[GGA-PBEsol] CsH (Pm-3m), +3% biaxial strain in the (111) plane: directionally averaged hole effective mass (harmonic mean) = 0.402 m_e, E(ε) − E(0) = 3.316 meV atom⁻¹, mean in-plane stress σ∥ (positive = tensile) = 0.711 GPa
[GGA-PBEsol] GaIn4AsP4 (R3m): directionally averaged hole effective mass (harmonic mean) = 0.096 m_e